## trigonal Ni₅P₄ (space group P3m1, no. 156)
r²SCAN results
theoretical density: 5.99 g/cm^3
decomposition energy (negative if stable): 160 meV per atom
cohesive energy Ec: 4.43 eV atom⁻¹
total DOS at the Fermi energy: 0.45 per eV per atom

## monoclinic TiSn₃O₅ (space group C2/c, no. 15)
r2SCAN+rVV10 results
magnetic moment: 0.00 μB per atom

## orthorhombic Co₂Rh₃Ge₃ (space group Pbam, no. 55)
r²SCAN results
shear modulus: 62 GPa
Young's modulus: 167 GPa

## NaLiSrS2 (space group P3m1)
r2SCAN+rVV10 results
shear modulus: 24 GPa
Young's modulus: 61 GPa

## triclinic Fe₉Sn (space group P1̄, no. 2)
r²SCAN results
theoretical density: 8.23 g/cm^3
decomposition energy (negative if stable): 27 meV per atom
cohesive energy Ec: 4.50 eV atom⁻¹
total DOS at the Fermi energy: 0.60 per eV per atom

## tetragonal SrCrO₂ (space group P4/mmm, no. 123)
r2SCAN+U results
theoretical density: 5.22 g/cm^3
decomposition energy (negative if stable): 37 meV per atom

## triclinic ZrNbO₄ (space group P1̄, no. 2)
r²SCAN results
shear modulus: 96 GPa
Young's modulus: 252 GPa

## orthorhombic CuNbO₂(CO₃) (space group Pccn, no. 56)
r²SCAN results
formation energy per atom: -1.83 eV atom⁻¹

## orthorhombic DyMn₈Si (space group Cmcm, no. 63)
r²SCAN results
bulk modulus B0: 74 GPa

## Al2HfS5 (space group I-4m2)
r2SCAN+rVV10 results
theoretical density: 4.07 g/cm^3
decomposition energy (negative if stable): 18 meV per atom
cohesive energy Ec: 5.14 eV atom⁻¹

## Cs4BaAu6 (space group R-3c)
HSE results
computed lowest direct bandgap: 1.56 eV
computed E_gap with SO coupling: 1.53 eV

## hexagonal AlCrO₄F (space group P6₃/mmc, no. 194)
r2SCAN+rVV10 results
computed Eg: 2.45 eV

## CaSn2 (space group P63mc)
r2SCAN+rVV10 results
theoretical density: 5.05 g/cm^3
decomposition energy (negative if stable): 18 meV per atom
cohesive energy Ec: 3.57 eV atom⁻¹
total DOS at the Fermi energy: 0.08 per eV per atom

## cubic ScVRh₂ (space group Fm3̄m, no. 225)
r²SCAN results
formation energy per atom: -0.64 eV atom⁻¹

## tetragonal Ti₁₅Mn₈Co₈Ga (space group I4mm, no. 107)
r²SCAN results
remark: the magnetic order is undecided
magnetic moment: 0.01 μB per atom

## monoclinic Ra₂BaIrO₆ (space group C2/m, no. 12)
r²SCAN results
theoretical density: 8.39 g/cm^3
decomposition energy (negative if stable): -32 meV per atom
cohesive energy Ec: 5.07 eV atom⁻¹

## TaN2 (space group C2/m)
r²SCAN results
theoretical density: 8.53 g/cm^3
decomposition energy (negative if stable): 83 meV per atom
cohesive energy Ec: 6.90 eV atom⁻¹
total DOS at the Fermi energy: 0.12 per eV per atom

## tetragonal BaVO₃ (space group I4/mcm, no. 140)
r2SCAN+U results
shear modulus: 109 GPa
Young's modulus: 266 GPa

## VS (space group Pnma)
a calculation of the electrons' pair interaction (RPA screening on LDA's bands) results
Coulomb parameter μ: 0.45

## monoclinic YBiS₃ (space group C2/m, no. 12), nonmagnetic calculation
r2SCAN+rVV10 results
formation energy per atom: -1.22 eV atom⁻¹

## orthorhombic Sn₃NbTe₅ (space group Amm2, no. 38)
r2SCAN+rVV10 results
remark: the magnetic order is undecided
largest atom-resolved magnetic moment: 0.60 μB
saturation magnetization: 0.04 T
Fermi-level spin polarization magnitude: 33 %
energy by which FM order is favored over the best competing order: -1 meV per magnetic atom

## trigonal FeScGaAlN₄ (space group P3m1, no. 156)
r²SCAN results
average volume per atom: 11.2 Å3/atom

## tetragonal B₃P₃N₈ (space group P4̄, no. 81)
HSE results
modulus of elasticity (HSE06): 503 GPa
shear modulus: 211.6 GPa
bulk modulus (K): 268 GPa

## triclinic TcAu₂Tl₅ (space group P1̄, no. 2)
r²SCAN results
theoretical density: 12.03 g/cm^3
decomposition energy (negative if stable): 47 meV per atom
cohesive energy Ec: 2.94 eV atom⁻¹
total DOS at the Fermi energy: 0.44 per eV per atom

## tetragonal BaTeO₂(SO₄) (space group P4̄2₁m, no. 113)
r²SCAN results
formation energy per atom: -1.88 eV atom⁻¹

## tetragonal Co₄Ni₃Pd (space group P4/mmm, no. 123), double counting: fixed, bands: r2scan, kelvin: 600
r2SCAN+DMFT at 600 K with a fixed double counting results
smaller of the magnetic-ion shares of the valence and conduction band edge states in DMFT, taken as 0 when no gap exists or a wide band sets it: 0.00 %

## triclinic Cu₂Hg₂SnO₅ (space group P1̄, no. 2)
r2SCAN+rVV10 results
magnetic moment: 0.00 μB per atom

## tetragonal VMn₄B₃ (space group I4/mcm, no. 140)
r²SCAN results
computed Eg: 0.00 eV

## tetragonal VTcO₄ (space group I4₁md, no. 109)
r2SCAN+U results
remark: the magnetic order is undecided
largest atom-resolved magnetic moment: 1.59 μB
saturation magnetization: 0.74 T
Fermi-level spin polarization magnitude: 100 %
energy by which FM order is favored over the best competing order: 0.0 meV per magnetic atom

## tetragonal Ti₃InBi (space group I4/mmm, no. 139)
r2SCAN+rVV10 results
theoretical density: 7.78 g/cm^3
cohesive energy Ec: 4.25 eV atom⁻¹
total DOS at the Fermi energy: 0.444 per eV per atom

## orthorhombic Si₃As₂S₃ (space group Cmc2₁, no. 36)
r2SCAN+rVV10 results
average volume per atom: 21.6 Å3/atom

## orthorhombic W₃N₅ (space group Cmcm, no. 63)
r²SCAN results
formation energy per atom: -0.36 eV atom⁻¹